When BaNi4O8 (R-3m) is calculated with r2SCAN meta-GGA (remark: doubtful: the cell's symmetry or starting geometry may have kept it from a lower structure), the density of states within about 0.4 eV of the Fermi level is 0.388 states/eV per atom, the spin polarisation near the Fermi level is 13.75 % and the largest spin moment on one atom is 1.649 μB.
We ran r2SCAN meta-GGA on Sb substituting for Si in HfWSi (Pnma) (1 in 8) and found that its density of states within about 0.4 eV of the Fermi level is 0.415 states/eV per atom.
When a P_As^{0} center (site 1 of 2) in ordered NbAs0.375P0.625 (Cmm2) (32 atoms per supercell) is calculated with HSE06 hybrid DFT, the density of states within about 0.4 eV of the Fermi level is 0.162 states/eV per atom.
When Cr2Ir2C (C2/m) is calculated with MS-PBEl, the density of states within about 0.4 eV of the Fermi level is 0.748 states/eV per atom.
When Au4AgIn (P2/m) is calculated with r2SCAN meta-GGA, the density of states within about 0.4 eV of the Fermi level is 0.279 states/eV per atom.
We ran MS-B86bl on ordered Sn0.125Ge0.75Si0.125 (R3) and found that its density of states within about 0.4 eV of the Fermi level is 0.157 states/eV per atom.
We ran MGGAC on an Ar_i^{0} center in BaOsFeO6 (P312) (27 atoms per supercell) and found that its density of states within about 0.4 eV of the Fermi level is 0.346 states/eV per atom, its spin polarisation near the Fermi level is -60.69 %, its net spin moment of the cell is 6.003 μB and its largest spin moment on one atom is 1.421 μB.
We ran r2SCAN meta-GGA on FeNi5 (Amm2) and found that its density of states within about 0.4 eV of the Fermi level is 0.996 states/eV per atom, its spin polarisation near the Fermi level is -70.39 % and its largest spin moment on one atom is 3.035 μB.
When an O_N center (next to 6 Mo) in TiMo3N4 (P6_3/mmc) (substitution level 1/16) is calculated with r²SCAN+D3(BJ)-ATM, the density of states within about 0.4 eV of the Fermi level is 0.458 states/eV per atom.
We ran DFT (PBEsol) on a neutral C vacancy in Ti2NbCN2 (I4/mmm) (30-atom cell) and found that its density of states within about 0.4 eV of the Fermi level is 0.407 states/eV per atom.
When Au3O2 (R-3m) is calculated with SCAN, the density of states within about 0.4 eV of the Fermi level is 0.384 states/eV per atom.
We ran MS0 on a neutral C interstitial in Hf3Zr3TiN8 (R-3m) (60-atom cell) and found that its density of states within about 0.4 eV of the Fermi level is 0.184 states/eV per atom.
When YZrBi (I4/mmm) is calculated with DFT (PBEsol), the density of states within about 0.4 eV of the Fermi level is 0.917 states/eV per atom.
When a neutral Ag-on-Al antisite (site 1 of 2) in Sc4AgAl3 (Pmmm) (32-atom cell) is calculated with DFT (PBEsol), the density of states within about 0.4 eV of the Fermi level is 0.739 states/eV per atom.
We ran r²SCAN-L on Zr2VSi2 (P4/mbm) and found that its density of states within about 0.4 eV of the Fermi level is 0.677 states/eV per atom.
We ran DFT (PBEsol) on an Au_Ti center in TiPd2 (I4/mmm) (11.1% Au doping) and found that its density of states within about 0.4 eV of the Fermi level is 0.598 states/eV per atom.
When a neutral Mo vacancy (8-fold site) in Ta4Mo3Ir (Pmmm) (32-atom cell) is calculated with HISS, the density of states within about 0.4 eV of the Fermi level is 0.465 states/eV per atom.
When Cd substituting for In (7-fold site) in Pt3In4 (R-3m) (1 in 16) is calculated with HSE06 hybrid DFT, the density of states within about 0.4 eV of the Fermi level is 0.340 states/eV per atom.
When ordered In0.5Al0.5Se0.5S0.5 (Cm) is calculated with r2SCAN meta-GGA, the density of states within about 0.4 eV of the Fermi level is 0.077 states/eV per atom.
When a Mn_Fe center in TaVFe4 (F-43m) (substitution level 1/16) is calculated with r2SCAN meta-GGA (remark: doubtful: the cell isn't fully relaxed), the density of states within about 0.4 eV of the Fermi level is 0.799 states/eV per atom, the spin polarisation near the Fermi level is 43.89 %, the net spin moment of the cell is 37.31 μB and the largest spin moment on one atom is 2.402 μB.
When a Zn_Ga center in Mg2RuGa3 (R-3m) (substitution level 1/12) is calculated with r2SCAN meta-GGA, the density of states within about 0.4 eV of the Fermi level is 0.371 states/eV per atom.
We ran r2SCAN meta-GGA on Ru3CoRh2Al6 (Cmmm) and found that its density of states within about 0.4 eV of the Fermi level is 0.441 states/eV per atom.
When a Mg_Zn center in BaZn3P3 (Pm-3n) (substitution level 1/12) is calculated with HSE06 hybrid DFT, the density of states within about 0.4 eV of the Fermi level is 0.161 states/eV per atom.
When ordered Hf0.2Ti0.8Te2 (P-3m1) is calculated with optB88-vdW, the density of states within about 0.4 eV of the Fermi level is 0.499 states/eV per atom.
When ZrFeCo4 (F-43m) is calculated with DFT (PBEsol), the density of states within about 0.4 eV of the Fermi level is 1.212 states/eV per atom, the spin polarisation near the Fermi level is -61.61 % and the largest spin moment on one atom is 2.796 μB.
We ran HSE06 hybrid DFT on Au8Sn (I4/mmm) and found that its density of states within about 0.4 eV of the Fermi level is 0.253 states/eV per atom.
We ran r2SCAN meta-GGA on an Al_Ni center in Hf4NiSi (P4/mcc) (substitution level 1/4) and found that its density of states within about 0.4 eV of the Fermi level is 0.878 states/eV per atom.
We ran r2SCAN meta-GGA on Ca2CuGa3Al4 (C222) and found that its density of states within about 0.4 eV of the Fermi level is 0.249 states/eV per atom.
We ran optB88-vdW on CaPdAu (C2/m) and found that its density of states within about 0.4 eV of the Fermi level is 0.369 states/eV per atom.
We ran HSE06 hybrid DFT on a V_W^{0} center in WRu3Ge4 (R3) (32 atoms per supercell) and found that its density of states within about 0.4 eV of the Fermi level is 0.403 states/eV per atom.
When a C_S center in Y6CuSe3S2 (C2/m) (substitution level 1/8) is calculated with SG4, the density of states within about 0.4 eV of the Fermi level is 0.440 states/eV per atom.
When an As_Ni center in Ti2Ni (Fd-3m) (substitution level 1/8) is calculated with HSE12s, the density of states within about 0.4 eV of the Fermi level is 0.580 states/eV per atom.